Computed values

We ran EAM (force field) on the (11-20) surface of Fe4Ni3 (R3m) (6.2 Å film) and found that its E$_{surf}$ is 1.82 J m⁻².

When the (11-20) surface of KAsF6 (R-3m) (3.7 Å film) is calculated with r2SCAN meta-GGA, the E$_{surf}$ is 0.12 J m⁻².

We ran HISS on the (100) facet of ZnNa$_2$PH (P2$_1$/m) (t$_{film}$ = 6.0 Å) (remark: doubtful: it includes the strain energy of another functional's geometry) and found that its E$_{surf}$ is 0.29 J m⁻².

When the (001) facet of AuPt$_5$Ca$_6$ (Immm) (t$_{film}$ = 7.3 Å) is calculated with DFT (PBEsol), the E$_{surf}$ is 0.94 J m⁻².

When the (101) facet of L10 CuAu (t$_{film}$ = 19.9 Å) is calculated with DFT-LDA (remark: doubtful: it includes the strain energy of another functional's geometry), the E$_{surf}$ is 1.40 J m⁻².

We ran PET-OMAD-S (machine-learned potential) on the (110) facet of cubic BiAuCa (t$_{film}$ = 14.5 Å) and found that its E$_{surf}$ is 0.69 J m⁻².

When the (110) facet of Al$_4$Cu$_3$Co (P4/mmm) (t$_{film}$ = 10.3 Å) is calculated with r2SCAN+rVV10, the E$_{surf}$ is 1.55 J m⁻².

When the (110) facet of Co$_2$Mo$_2$W (I4mm) (t$_{film}$ = 8.8 Å) is calculated with HSE12 (remark: doubtful: it includes the strain energy of another functional's geometry), the E$_{surf}$ is 3.10 J m⁻².

We ran PET-OMat-S (machine-learned potential) on the (101) facet of ZnPt$_4$Sc$_5$ (P4/mmm) (t$_{film}$ = 13.0 Å) and found that its E$_{surf}$ is 1.57 J m⁻².

We ran WC on the (100) facet of ZnNi$_2$SrF$_8$ (Cmmm) (t$_{film}$ = 10.2 Å) (remark: doubtful: it includes the strain energy of another functional's geometry) and found that its E$_{surf}$ is 0.64 J m⁻².

We ran HSE03+SOC on the (001) facet of SnCa$_2$Ba (Cmcm) (t$_{film}$ = 13.5 Å) (remark: doubtful: it includes the strain energy of another functional's geometry) and found that its E$_{surf}$ is 0.59 J m⁻².

We ran PET-OMAD-S (machine-learned potential) on the (110) surface of LaTaO4 (Cmc21) (7.6 Å film) and found that its E$_{surf}$ is 0.64 J m⁻².

When the (10-10) facet of H-phase AlTi$_2$N (t$_{film}$ = 10.3 Å) is calculated with DFT (PBEsol), the E$_{surf}$ is 2.82 J m⁻².

When the (010) facet of Cu$_5$Au (Cmmm) (t$_{film}$ = 11.0 Å) is calculated with r2SCAN+D3(BJ)+SOC (remark: doubtful: it includes the strain energy of another functional's geometry), the E$_{surf}$ is 2.33 J m⁻².

We ran r2SCAN+rVV10 on the (11-20) facet of HCoOCl (P6$_3$mc) (t$_{film}$ = 4.9 Å) (remark: doubtful: it includes the strain energy of another functional's geometry) and found that its E$_{surf}$ is 0.56 J m⁻².

We ran r2SCAN+SOC on the (11-20) surface of InAuCuBi (P3m1) (6.5 Å film) (remark: doubtful: it includes the strain energy of another functional's geometry) and found that its E$_{surf}$ is 0.66 J m⁻².

When the (100) facet of In$_2$ScY$_2$ (P4/mbm) (t$_{film}$ = 7.8 Å) is calculated with DFT (PBEsol), the E$_{surf}$ is 1.43 J m⁻².

We ran r2SCAN meta-GGA on the (010) surface of TiNiGe (Pnma) (5.6 Å film) and found that its E$_{surf}$ is 2.37 J m⁻².

We ran HSE12s on the (110) facet of AlLa$_5$Mg$_4$ (P4/mmm) (t$_{film}$ = 5.5 Å) (remark: doubtful: it includes the strain energy of another functional's geometry) and found that its E$_{surf}$ is 0.87 J m⁻².

We ran HSE06 hybrid DFT on the (100) facet of ScLa$_2$Te$_2$S$_2$ (I4/mmm) (t$_{film}$ = 11.9 Å) (remark: doubtful: it includes the strain energy of another functional's geometry) and found that its E$_{surf}$ is 0.45 J m⁻².

We ran DFT (PBEsol) on the (11-20) surface of Ni2CuIn2 (P3m1) (6.3 Å film) and found that its E$_{surf}$ is 1.25 J m⁻².

We ran r2SCAN meta-GGA on the (101) surface of Zr5Te4 (I4/m) (14.3 Å film) and found that its E$_{surf}$ is 1.22 J m⁻².

When the (101) facet of FeMn$_2$Hf$_3$ (P4/mmm) (t$_{film}$ = 11.8 Å) is calculated with WC (remark: doubtful: it includes the strain energy of another functional's geometry), the E$_{surf}$ is 2.60 J m⁻².

When the (11-20) facet of NbTaHf (P3m1) (t$_{film}$ = 11.7 Å) is calculated with DFT (PBEsol), the E$_{surf}$ is 2.23 J m⁻².

We ran r2SCAN+rVV10 on the (001) facet of TaTiO$_4$ (P2/c) (t$_{film}$ = 10.0 Å) and found that its E$_{surf}$ is 1.73 J m⁻².

When the (010) surface of Zr2TiGeO8 (Cmmm) (10.0 Å film) is calculated with DFT (PBEsol), the E$_{surf}$ is 1.01 J m⁻².

We ran DFT (PBEsol) on the (001) surface of Cr3Co (Cmcm) (6.0 Å film) (remark: doubtful) and found that its E$_{surf}$ is 3.20 J m⁻².

We ran PET-MAD-S 1.6 (machine-learned potential) on the (100) facet of AgAuPd (C2) (t$_{film}$ = 9.2 Å) and found that its E$_{surf}$ is 1.08 J m⁻².

When the (110) facet of Ni$_3$CoFe (Cmcm) (t$_{film}$ = 13.8 Å) is calculated with DFT (PBEsol), the E$_{surf}$ is 3.02 J m⁻².

We ran PET-MAD-S 1.6 (machine-learned potential) on the (110) surface of LiNi2Si (Fm-3m) (7.7 Å film) and found that its E$_{surf}$ is 1.42 J m⁻².

We ran r2SCAN+rVV10 on the (001) facet of In$_2$Ni$_2$Sr (C2/m) (t$_{film}$ = 9.6 Å) and found that its E$_{surf}$ is 1.26 J m⁻².

We ran rMS-RPBEl on the (10-10) surface of Mg4NiAu2 (R-3m) (3.9 Å film) (remark: doubtful: it includes the strain energy of another functional's geometry) and found that its E$_{surf}$ is 1.06 J m⁻².